First-principles data

We ran DFT (r2SCAN) on Ca2NpVO6 (space group P2_1/c, no. 14) and found that its mean electron effective mass is 2.60 m_e.
We ran r²SCAN+rVV10 on C11H17N3O4S (space group P-1) and found that its mean electron effective mass is 4.70 m_e.
We ran r²SCAN+rVV10 on K2GaCl4F (space group P4/mmm, no. 123) and found that its mean electron effective mass is 0.57 m_e.
We ran DFT (r2SCAN) on NaLi4TaO5 (space group C2/m, no. 12) and found that its mean electron effective mass is 1.20 m_e.
We ran r²SCAN+rVV10 on KTmMgBr6 (space group P-31c, no. 163) and found that its mean electron effective mass is 1.90 m_e.
We ran r²SCAN+rVV10 on C13H11N3O2 (space group Cc, no. 9) and found that its mean electron effective mass is 8.30 m_e.
We ran r²SCAN+rVV10 on C15H6CuN7S (space group Pmn21) and found that its mean electron effective mass is 3.80 m_e.
When YNiIO6 (space group P312) is calculated with DFT (r2SCAN), the mean electron effective mass is 0.72 m_e.